When Ta3Ir6Cu2Au (Immm) is calculated with r²SCAN+SOC (remark: doubtful: it includes the strain energy of another functional's geometry), the E_mix (ref. TaIr₂Cu and TaIr₂Au, both I4/mmm) is 2.474 meV per atom.